First-principles data

We ran r2SCAN+rVV10 on Pm-3n V3Sb(100) on P63/mmc Ti2AlN(0001) and found that its ideal work of separation (W_sep) is 3.98 J/m2, its shortest distance across the interface is 2.15 Å and its Φ(V3Sb) − Φ(Ti2AlN) is -1.29 eV.
When VN (100) [Fm-3m] on a TiSi2 (111) [Fddd] substrate is calculated with r2SCAN+rVV10, the ideal work of separation (W_sep) is 1.25 J/m2, the shortest distance across the interface is 1.78 Å and the Φ(VN) − Φ(TiSi2) is -0.88 eV.
When P42/mnm MgF2(101) on I-42d CuGaTe2(110) is calculated with r2SCAN+rVV10, the ideal work of separation (W_sep) is 0.22 J/m2, the shortest distance across the interface is 1.89 Å and the interface dipole barrier is -0.15 eV.
When Ni3Se2 (10-11) [R32] on a FeGa3 (001) [P4_2/mnm] substrate is calculated with r2SCAN+rVV10 (remark: this method failed a lab check: work of separation), the ideal work of separation (W_sep) is 1.96 J/m2.
When NbC (100) [Fm-3m] on a Ti2C (100) [Fd-3m] substrate is calculated with r2SCAN+rVV10, the ideal work of separation (W_sep) is 4.40 J/m2, the shortest distance across the interface is 2.10 Å and the Φ(NbC) − Φ(Ti2C) is -0.10 eV.
When Ti5Te4 (110) [I4/m] on a Ta2B (101) [I4/mcm] substrate is calculated with r2SCAN+rVV10, the ideal work of separation (W_sep) is 2.09 J/m2, the shortest distance across the interface is 2.29 Å and the Φ(Ti5Te4) − Φ(Ta2B) is 0.17 eV.
We ran r2SCAN+rVV10 on As (0001) [R-3m] on a Ti5Te4 (100) [I4/m] substrate and found that its ideal work of separation (W_sep) is 0.30 J/m2, its shortest distance across the interface is 2.50 Å and its Φ(As) − Φ(Ti5Te4) is 0.85 eV.
We ran r2SCAN+rVV10 on HfB12 (100) [Fm-3m] on a ZnSiN2 (010) [Pna2_1] substrate (remark: this method failed a lab check: work of separation) and found that its ideal work of separation (W_sep) is 3.63 J/m2.
We ran r2SCAN+rVV10 on P-4m2 AlGaAs2(001) [zincblende (100)] on P21/c ZnAs2(100) and found that its ideal work of separation (W_sep) is 0.67 J/m2, its shortest distance across the interface is 2.43 Å and its interface dipole barrier is 0.50 eV.
When Im-3m Mo(100) on P213 PdGa(100) is calculated with r2SCAN+rVV10, the ideal work of separation (W_sep) is 3.61 J/m2, the shortest distance across the interface is 2.58 Å and the Φ(Mo) − Φ(PdGa) is -0.56 eV.
We ran r2SCAN+rVV10 on SrMg (110) [Pm-3m] on a MnTiO3 (10-14) [R-3] substrate (remark: this method failed a lab check: work of separation) and found that its ideal work of separation (W_sep) is 1.42 J/m2.
When ZrO2 (110) [Fm-3m] on an InGaSb2 (112) [P-4m2] [zincblende (110)] substrate is calculated with r2SCAN+rVV10, the ideal work of separation (W_sep) is 0.92 J/m2, the shortest distance across the interface is 1.82 Å and the interface dipole barrier is -1.46 eV.
When Rh (111) in contact with NaCl (001) is calculated with r2SCAN+rVV10 (remark: this method failed a lab check: a work of adhesion's change between two substrates), the separation work is 0.54 J/m2, the Wad (capped at 2γ_metal) is 0.54 J/m2 and the contact angle is 143 °.
When Fm-3m PbSe(111) on R-3c Ga2O3(0001) is calculated with r2SCAN+rVV10, the ideal work of separation (W_sep) is 0.82 J/m2, the shortest distance across the interface is 2.41 Å and the interface dipole barrier is -0.33 eV.
When Pnma Pt3Ge2(001) on P4/nmm Bi2OS2(001) is calculated with r2SCAN+rVV10 (remark: this method failed a lab check: work of separation), the ideal work of separation (W_sep) is 0.60 J/m2.
When AlGaAs2 (100) [P-4m2] [zincblende (110)] on a SrHfO3 (001) [Pnma] substrate is calculated with r2SCAN+rVV10, the ideal work of separation (W_sep) is 1.87 J/m2, the shortest distance across the interface is 1.78 Å and the interface dipole barrier is 2.12 eV.
When BaSiF6 (11-20) [R-3m] on a PbF2 (111) [Fm-3m] substrate is calculated with r2SCAN+rVV10, the ideal work of separation (W_sep) is 0.60 J/m2, the shortest distance across the interface is 2.52 Å and the interface dipole barrier is 0.28 eV.
We ran r2SCAN+rVV10 on Cu (110) [Fm-3m] on a FeCo (110) [Pm-3m] substrate and found that its ideal work of separation (W_sep) is 3.60 J/m2, its shortest distance across the interface is 2.33 Å and its Φ(Cu) − Φ(FeCo) is -0.50 eV.
We ran r2SCAN+rVV10 on Cd (0001) [P6_3/mmc] on an YScO3 (100) [Pnma] substrate (remark: this method failed a lab check: work of separation) and found that its ideal work of separation (W_sep) is 0.71 J/m2.
When NiSb2 (101) [Pnnm] on a CuSe2 (101) [Pnnm] substrate is calculated with r2SCAN+rVV10, the ideal work of separation (W_sep) is 1.12 J/m2, the shortest distance across the interface is 2.46 Å and the Φ(NiSb2) − Φ(CuSe2) is -0.48 eV.
When YScO3 (100) [Pnma] on a Rb2S3 (100) [Cmc2_1] substrate is calculated with r2SCAN+rVV10, the ideal work of separation (W_sep) is 0.97 J/m2, the shortest distance across the interface is 2.70 Å and the interface dipole barrier is 0.15 eV.
We ran r2SCAN+rVV10 on WC (10-10) [P-6m2] on a MnBi (10-10) [P6_3/mmc] substrate and found that its ideal work of separation (W_sep) is 1.59 J/m2, its shortest distance across the interface is 2.01 Å and its Φ(WC) − Φ(MnBi) is 0.97 eV.
When Nb3B2 (110) [P4/mbm] on a TiSi2 (010) [Fddd] substrate is calculated with r2SCAN+rVV10, the ideal work of separation (W_sep) is 3.82 J/m2, the shortest distance across the interface is 2.01 Å and the Φ(Nb3B2) − Φ(TiSi2) is -0.60 eV.
We ran r2SCAN+rVV10 on BaSe3 (001) [P-42_1m] on an In2S3 (001) [I4_1/amd] substrate and found that its ideal work of separation (W_sep) is 0.33 J/m2, its shortest distance across the interface is 2.79 Å and its interface dipole barrier is -0.44 eV.